Computed values

| formula | space group | case | theory | result |
|---|---|---|---|---|
| InGa2N3 | Cm, monoclinic | (001) biaxial strain, ε = -3% | GFN1-xTB (tight binding) | energy relative to the unstrained cell 14.99 meV/atom; mean in-plane stress, positive in tension -5.879 GPa |
| NdGeSi | Imma | - | DFT-PBE | longest distance from Si to its first shell of neighbours 2.443 Å |